Simulation summary

Calculations on Sc3RuIr2Ge3 (scandium ruthenium iridium germanide) [Amm2, no. 38] with r2SCAN yield a heat of formation of -0.97 eV per atom. Calculations on Sc7Cu2Se2 [Imm2] with r2SCAN yield a heat of formation of -0.77 eV per atom. With r2SCAN, we obtain for CrMnRhGa intermetallic [F-43m, no. 216] a heat of formation of -0.44 eV per atom. With r2SCAN, we obtain for SrLaCu2As2 (strontium lanthanum copper arsenide) [P-3m1, no. 164] a heat of formation of -1.01 eV per atom. Calculations on Sr3Ag4In2 intermetallic [C2/m, no. 12] with r2SCAN yield a heat of formation of -0.35 eV per atom. Calculations on Na2Li2TcO4 (sodium lithium technetium oxide) [C2/m, no. 12] with r2SCAN yield a heat of formation of -1.85 eV per atom. With r2SCAN, we obtain for Sc4IrAg3 intermetallic [R-3m, no. 166] a heat of formation of -0.50 eV per atom. With r2SCAN, we obtain for LaY2S3 (lanthanum yttrium sulfide) [Immm, no. 71] a heat of formation of -2.30 eV per atom. With r2SCAN+rVV10, we obtain for C16H14O2 [P21212, no. 18] a heat of formation of -0.13 eV per atom. Calculations on YbAuAl intermetallic [Pnma, no. 62] with r2SCAN yield a heat of formation of -0.81 eV per atom. With r2SCAN, we obtain for Sc2FeGa3 [P-1] a heat of formation of -0.51 eV per atom. Calculations on Zr3Pt2 intermetallic [P4/mbm, no. 127] with r2SCAN yield a heat of formation of -0.92 eV per atom. Calculations on C16H13ClINO [P-1, no. 2] with r2SCAN+rVV10 yield a heat of formation of -0.05 eV per atom. Calculations on Mg4Pd2AgAu intermetallic [R-3m, no. 166] with r2SCAN yield a heat of formation of -0.56 eV per atom. With r2SCAN+rVV10, we obtain for Cd2InBi5 intermetallic [Cm, no. 8] a heat of formation of 0.10 eV per atom. Calculations on Ba4PdSBr2 [P2/m, no. 10] with r2SCAN+rVV10 yield a heat of formation of -1.69 eV per atom.